clean Cu(111), surface Cu atom (bonded to 9 Cu, and to N of the adsorbate; 0.1 Å above the adsorbate-free surface's top heavy atom; one of 2 alike) beside intact adsorbed NH2, coverage 1.14 × 10¹⁴ cm⁻²
functional: RPBE ΔSCF on r2SCAN+rVV10 geometries
Cu 2p3/2 core-electron binding energy (CEBE) from EF on a scale anchored to one measured line: 932.52 eV
XPS chemical shift of Cu 2p3/2 from the substrate component: -0.29 eV